According to LAK on r2SCAN geometries, a Zn atom (bonded to 4 O; to 5 O without the defect; 2.58 Å from the defect) at an O vacancy (charge +2; the missing O was bonded to 2 Ga and 1 Zn; nearest metals Ga at 2.3 Å, Zn at 2.6 Å, Ga at 3.0 Å, Ga at 3.4 Å and Zn at 3.4 Å) in amorphous-phase InGaZnO4 (remark: such values missed their lab check; a learned potential made the glass) has a ⁶⁷Zn quadrupolar coupling constant C_Q of 32.3 MHz.